Simulation summary

We ran HSE on Li substituting for Mg (next to 1 Au, 8 Mg and 3 Pt) in Mg7Pt2Au2 (Imm2) (7.14% Li) and found that its density of states within about 0.4 eV of the Fermi level is 0.286 states/eV per atom.
When Al2BPAs2(11-20) surface (P3m1) (t_film = 5.6 Å) is calculated with HSE, the electron affinity is 4.31 eV.
We ran HISS on IrCo2NiGa4(11-20) surface (R-3m) (t_film = 6.2 Å) and found that its net moment is 0.43 μB per atom.
We ran r2SCAN+SOC on a neutral Nb vacancy (site 4 of 5) in Nb12Pd3In (Pmmm) (32-atom cell, from the pure elements) (remark: doubtful: it includes the strain energy of another functional's geometry) and found that its defect formation energy is 2.41 eV.
When NiSnSb (R-3m) is calculated with HSE, the elastic constant C33 is 106.4 GPa, the elastic constant C44 is 42.21 GPa and the Poisson's ratio (Hill average) is 0.390.
We ran GGA-PBEsol on K2AgCoH6 (P-3m1) and found that its shear modulus (Hill average) is 14.23 GPa, its Young's modulus (Hill average) is 36.08 GPa, its elastic constant C11 is 40.00 GPa, its elastic constant C12 is 13.06 GPa and its elastic constant C13 is 2.17 GPa.
We ran mBJ on melilite-type Sr2MgSi2O7 and found that its mean electron mass is 0.54 electron masses.
We ran GGA-PBEsol on the (010) surface of PdNiSn (P21/m) (9.4 Å film) and found that its work function is 4.63 eV.
We ran GGA-PBEsol on neutral Au(Pt) (site 3 of 4) in Rh2Pt9Au (P4/mmm) (24-site supercell, all Δμ = 0 relative to the elemental phases) and found that its defect formation energy is 0.41 eV.
When Pb5Se2Te3(100) surface (Immm) (t_film = 8.9 Å) is calculated with WC (remark: doubtful: the cells may differ in a second way, such as a distortion that only some of them made, so their differences needn't come from the stated change), the calculated band gap is 0.91 eV.
We ran optPBE-vdW on W(Nb) (5-fold site) in γ-Nb4N3 (I4/mmm) (substitution level 1/20) and found that its density of states within about 0.4 eV of the Fermi level is 0.398 states/eV per atom.
When LiCl(001) surface (P42/mnm) (t_film = 11.8 Å) is calculated with r²SCAN, the calculated smallest direct gap is 6.520 eV. As measured, bulk LiCl (rock-salt, Fm-3m) has a band gap of 9.5 eV (approximate).